Computed values

## splitting of the silicon–oxygen bond in Si(OH)$_{3}$-OB(OH)$_{3}$⁻, a molecular model of borosilicate glass, on reaction with HF in water, 3 extra explicit H2O, [etchant] = 1 M, associative pathway
LC-ωPBE-D3(BJ)/SMD//B3LYP-D4 results
remark: this method missed its lab check
free energy of the pre-reaction complex with respect to the isolated reactants at 25 °C: 1.1 kJ mol⁻¹
Gibbs free energy difference ΔG at 25 °C of transition state 1 (Si-F formation accompanied by H transfer) with respect to the sum of the isolated reactants: 61.0 kJ mol⁻¹
free energy ΔG of the reaction intermediate referenced to infinitely separated reactants (adduct, 25 °C): 13.7 kJ mol⁻¹
ΔG$_{TS2}$ relative to the free reactants (Si-O breaking, T = 25 °C): 21.4 kJ mol⁻¹
ΔG(separated reactants → product complex) at 25 °C: -5.4 kJ mol⁻¹

## aqueous hydrolysis of the germanium model compound Ge(GeH$_{3}$)$_{2}$F-GeH$_{3}$ at the Ge-Ge bond, direct reaction in pure water with 3 more waters included explicitly, no intermediate adduct
ωB97M-V/C-PCM//B3LYP-D4 results
remark: this method missed its lab check
free energy of the pre-reaction complex with respect to the isolated reactants at 25 °C: 18.1 kJ mol⁻¹
Gibbs energy of the transition state relative to the separated reactants (Ge-O forms, Ge-Ge breaks and H transfer, 25 °C): 162.6 kJ/mol
ΔG(separated reactants → product complex) at 25 °C: 27.1 kJ mol⁻¹

## the aqueous cleavage of the In-O bond of In(OH)2(H2O)-OIn(OH)2(H2O) (a cluster model of In2O3) by acetic acid, 3 further explicit waters, etchant at 1 mol/L, a path on which the metal first binds the new group
LC-ωPBE-D3(BJ)/SMD//B3LYP-D4 results
remark: this method missed its lab check; includes the metal's uptake of water; the metal may hold too few waters; forms with a further bridge, which can be much lower, were left out
free energy of the pre-reaction complex with respect to the isolated reactants at 25 °C: -54.4 kJ mol⁻¹
Gibbs free energy of the first transition state (In-O bond formation) relative to the separated reactants at 25 °C: -43.3 kJ mol⁻¹
ΔG(INT) relative to isolated reactants (bond unbroken, new metal-bound group other than H₂O, T = 25 °C): -65.2 kJ mol⁻¹
Gibbs energy of the second transition state relative to the separated reactants (In-O forms and In-O breaks, 25 °C): -32.8 kJ/mol
ΔG(separated reactants → product complex) at 25 °C: -43.6 kJ mol⁻¹

## ring-opening reaction between aqueous OH⁻ and the strained-SiO$_{2}$ model compound Si(OH)$_{2}$O(SiH$_{2}$O) via Si–O scission at Si(OH)$_{2}$-O, 3 extra explicit H2O, [etchant] = 1 M, associative pathway
DLPNO-CCSD(T)/CBS//B3LYP-D4 plus ωB97M-V/SMD solvation results
remark: this method missed its lab check
free energy of the pre-reaction complex with respect to the isolated reactants at 25 °C: -29.9 kJ mol⁻¹
G$_{rel}$ of the 1st intermediate (adduct, T = 25 °C, referenced to separated reactants): 8.7 kJ mol⁻¹
ΔG‡(TS2, H transfer) measured from the separated reactants at 25 °C: 17.1 kJ mol⁻¹
ΔG(separated reactants → adduct Int2) at 25 °C: 14.9 kJ mol⁻¹
Gibbs energy ΔG at 25 °C of the third intermediate (an adduct) referenced to infinitely separated reactants: -55.9 kJ mol⁻¹
G(TS4) − G(separated reactants) for Si-O cleavage at 25 °C: -51.5 kJ mol⁻¹

## the aqueous cleavage of the Si-O bond of Si(OSiH3)F2-OSiH3 (a cluster model of SiO2) by HF, 3 further explicit waters, etchant at 1 mol/L, associative path
r2SCAN-D4/SMD//B3LYP-D4 results
remark: this method missed its lab check
free energy of the pre-reaction complex with respect to the isolated reactants at 25 °C: 20.9 kJ mol⁻¹
Gibbs free energy of the first transition state (Si-F bond formation and 2 H transfers) relative to the separated reactants at 25 °C: 35.2 kJ mol⁻¹
G$_{rel}$ of the 1st intermediate (adduct, T = 25 °C, referenced to separated reactants): 12.2 kJ mol⁻¹
ΔG(separated reactants → adduct Int2) at 25 °C: 32.4 kJ mol⁻¹
G(TS3, Si-O breaking) − ΣG(isolated reactants) at 25 °C: 43.1 kJ mol⁻¹
ΔG(separated reactants → product complex) at 25 °C: 20.2 kJ mol⁻¹

## aqueous cleavage of the Si-H bond of Si(SiH3)3-H (a cluster model of silicon) by water (helped by ethylenediamine), 3 extra explicit H2O, [etchant] = 1 M, associative pathway
LC-ωPBE-D3(BJ)/SMD//B3LYP-D4 results
remark: this method missed its lab check
free energy of the pre-reaction complex with respect to the isolated reactants at 25 °C: 21.4 kJ mol⁻¹
Gibbs free energy of the first transition state (Si-O bond formation) relative to the separated reactants at 25 °C: 73.2 kJ mol⁻¹
free energy ΔG of the reaction intermediate referenced to infinitely separated reactants (adduct, 25 °C): 64.4 kJ mol⁻¹
Gibbs free energy ΔG at 25 °C of the second transition state, in which the Si–H bond breaks and hydrogen is transferred, referenced to infinitely separated reactants: 88.8 kJ mol⁻¹
ΔG(separated reactants → product complex) at 25 °C: -20.9 kJ mol⁻¹

## Si-Si bond oxidation in an aqueous medium with HO$_{2}$⁻ as the oxidant (silicon represented by a SiH$_{2}$(OH)-SiH$_{2}$SiH$_{3}$ cluster), 3 extra explicit H2O, [etchant] = 1 M, multistep oxidation pathway
DLPNO-CCSD(T)/CBS//B3LYP-D4 plus ωB97M-V/SMD solvation results
remark: this method missed its lab check
free energy of the pre-reaction complex with respect to the isolated reactants at 25 °C: -7.6 kJ mol⁻¹
Gibbs free energy of the first transition state (Si-O bond formation) relative to the separated reactants at 25 °C: 20.5 kJ mol⁻¹
free energy ΔG of the reaction intermediate referenced to infinitely separated reactants (adduct, 25 °C): -0.4 kJ mol⁻¹
TS2 free energy relative to the sum of the isolated reactants (Si-O forms as Si-Si and O-O break with H transfer, T = 25 °C): 7.9 kJ mol⁻¹
ΔG(separated reactants → product complex) at 25 °C: -544.3 kJ mol⁻¹

## F⁻-induced Al–N bond scission in the AlN model cluster Al(OH)$_{2}$(H$_{2}$O)-NHAl(OH)$_{2}$(H$_{2}$O) in water, 3 additional explicit water molecules, 1 M etchant, pathway in which the metal first binds the incoming group
DLPNO-CCSD(T)/CBS//B3LYP-D4 plus ωB97M-V/SMD solvation results
remark: this method missed its lab check; includes the metal's uptake of water; the metal may hold too few waters; forms with a further bridge, which can be much lower, were left out
free energy of the pre-reaction complex with respect to the isolated reactants at 25 °C: 4.1 kJ mol⁻¹
Gibbs free energy of the first transition state (Al-F bond formation and 2 H transfers) relative to the separated reactants at 25 °C: 37.0 kJ mol⁻¹
ΔG(INT) relative to isolated reactants (bond unbroken, new metal-bound group other than H₂O, T = 25 °C): -36.4 kJ mol⁻¹
ΔG$_{TS2}$ relative to the free reactants (Al-N breaking, T = 25 °C): 18.7 kJ mol⁻¹
ΔG(separated reactants → product complex) at 25 °C: -71.2 kJ mol⁻¹